crystal & system & method & remark & result \\
\hline
amorphous Ga-Zn oxide (Ga:Zn = 1:2) & Ga atom (neighbours O at 1.81, 1.89 and 1.90 Å; H at 1.62 Å; nearest metal Ga at 2.98 Å; 1.62 Å from the defect) at an O vacancy holding one H (charge +1; as H on metal; the missing O was bonded to 1 Ga and 3 Zn; nearest metals Ga at 1.8 Å, Zn at 2.3 Å, Zn at 2.4 Å, Zn at 2.5 Å and Zn at 3.6 Å) & r2SCAN ΔSCF & not checked against measurements; a learned potential made the glass; without the cell's charged background, about 0.2 eV higher per unit of positive charge & Ga 2p core-level shift (CLS) from the mean Ga binding energy in the pristine film 0.35 eV \\
amorphous oxide of In and Ga in the atomic ratio 2:1 & Ga atom (neighbours O at 1.85, 1.87, 2.03 and 2.08 Å; H at 1.80 Å; nearest metal In at 3.20 Å; 1.8 Å from the defect) at an O vacancy holding one H (charge -1; as H on metal; the missing O was bonded to 2 In and 1 Ga; nearest metals Ga at 1.9 Å, In at 2.2 Å, In at 2.3 Å, In at 3.0 Å and In at 3.6 Å) & r2SCAN ΔSCF & not checked against measurements; a learned potential made the glass; it may ionize in a larger cell; metals trap two of the electrons, and in HSE06 such forms are almost never as stable as charge +1; includes a lasting rearrangement of the glass; without the cell's charged background, about 0.2 eV higher per unit of positive charge & Ga 2p core-level shift (CLS) from the mean Ga binding energy in the pristine film 0.48 eV \\
amorphous oxide of In and Ga in the atomic ratio 1:5 & Ga atom (neighbours O at 1.91, 1.96, 1.98 and 2.05 Å; H at 1.58 Å; nearest metal Ga at 2.91 Å; 1.58 Å from the defect) at an O vacancy with one H 2.2 Å away (charge -1; as H on metal; the missing O was bonded to 3 Ga; the metals nearest to the vacant site are Ga at 1.5 Å, Ga at 1.6 Å, Ga at 2.2 Å, In at 3.2 Å and Ga at 3.4 Å) & LAK ΔSCF on r2SCAN geometries & not checked against measurements; a learned potential made the glass; metals trap two of the electrons, and in HSE06 such forms are almost never as stable as charge +1; without the cell's charged background, about 0.2 eV higher per unit of positive charge & Ga 2p core-level shift (CLS) from the mean Ga binding energy in the pristine film -0.26 eV \\
amorphous Ga2O3 & Ga atom (with a share of the trapped electrons; neighbours O at 1.93, 1.99, 2.00 and 2.01 Å; nearest metal Ga at 2.54 Å; 2.54 Å from the defect) at interstitial H (charge -1; as a hydroxyl; nearest metals Ga at 2.4 Å, Ga at 2.5 Å, Ga at 2.7 Å, Ga at 2.7 Å and Ga at 2.8 Å) & HSE06 ΔSCF on r2SCAN geometries & not checked against measurements; a learned potential made the glass; metals trap two of the electrons; without the cell's charged background, about 0.2 eV higher per unit of positive charge & Ga 2p core-level shift (CLS) from the mean Ga binding energy in the pristine film -0.54 eV \\
amorphous InGaZnO$_{4}$ (a-InGaZnO$_{4}$) & Ga atom (neighbours O at 1.88, 1.93, 1.93 and 1.94 Å; H at 1.68 Å; nearest metal Ga at 3.05 Å; 1.68 Å from the defect) at an O vacancy holding one H (charge -1; as H on metal; the missing O was bonded to 1 In, 2 Ga and 1 Zn; nearest metals Zn at 1.9 Å, Ga at 1.9 Å, In at 2.5 Å, Ga at 2.9 Å and Ga at 3.1 Å) & r2SCAN ΔSCF & not checked against measurements; a learned potential made the glass; it may ionize in a larger cell; metals trap two of the electrons, and in HSE06 such forms are almost never as stable as charge +1; includes a lasting rearrangement of the glass; without the cell's charged background, about 0.2 eV higher per unit of positive charge & Ga 2p core-level shift (CLS) from the mean Ga binding energy in the pristine film 0.08 eV \\
amorphous oxide of Ga and Zn in the atomic ratio 2:1 & Ga atom (with a share of the trapped electrons; neighbours O at 1.89, 1.90 and 1.97 Å; nearest metal Ga at 2.43 Å; 1.75 Å from the defect) at an O vacancy holding one H (charge -1; as H on metal; the missing O was bonded to 3 Ga; nearest metals Ga at 1.2 Å, Ga at 1.8 Å, Ga at 2.8 Å, Ga at 2.9 Å and Zn at 3.5 Å) & LAK ΔSCF on r2SCAN geometries & not checked against measurements; a learned potential made the glass; metals trap two of the electrons; without the cell's charged background, about 0.2 eV higher per unit of positive charge & Ga 2p core-level shift (CLS) from the mean Ga binding energy in the pristine film -0.49 eV \\
amorphous InGaZnO_x (In/Ga/Zn molar ratio 1/4/1) & Ga atom (with a share of the trapped electrons; neighbours O at 1.85, 1.87 and 1.92 Å; nearest metal In at 2.67 Å; 1.46 Å from the defect) at an O vacancy holding one H (charge -1; as H on metal; the missing O was bonded to 1 In, 1 Ga and 1 Zn; nearest metals Ga at 1.5 Å, In at 1.8 Å, Zn at 2.3 Å, In at 3.4 Å and Ga at 3.6 Å) & r2SCAN ΔSCF & not checked against measurements; a learned potential made the glass; metals trap two of the electrons, and in HSE06 such forms are almost never as stable as charge +1; without the cell's charged background, about 0.2 eV higher per unit of positive charge & Ga 2p core-level shift (CLS) from the mean Ga binding energy in the pristine film -0.81 eV \\
amorphous SiO$_{2}$ film on amorphous InGaZnO$_{4}$ & Ga atom (bonded to 4 O at 1.82 to 1.95 Å; 3.2 Å from the defect's centre; 3.3 Å into the amorphous InGaZnO4 from the interface) at an O vacancy with 2 N in place of 2 O beside it (charge +2; 1.1 Å into the amorphous InGaZnO4 from the interface) in a stack & PBEsol ΔSCF on HSE06 geometries & atoms' shifts narrowly missed their lab check; one small model of the interface; includes a wider rearrangement of the stack; an unsure alignment & Ga 2p BE shift vs. the same atom without the defect 0.72 eV; initial-state Ga 2p binding energy shift relative to the same atom in the defect-free structure 0.79 eV; contribution of final-state screening to the gallium 2p XPS shift compared with the same atom without the defect -0.07 eV \\